DFT results

Calculations on a W atom (bonded to 6 F, and to N and Ta of the surface) of intact adsorbed WF6 on uncovered, distorted (100) face of TaN in its cubic phase (surface coverage 0.65 nm⁻²) with r2SCAN on r2SCAN+rVV10 geometries (remark: the thin slab distorts; the surface is metastable, as it has a lower form; a lower magnetic state wasn't used; a bond of the surface opens) yield a Bader charge on W in the ground state of 2.25 e, a Q<sub>Bader</sub> of W (final state, incl. core-hole charge) of 1.95 e and an adsorbate Bader electron gain in the core-hole state (overstates charge transfer) of 1.13.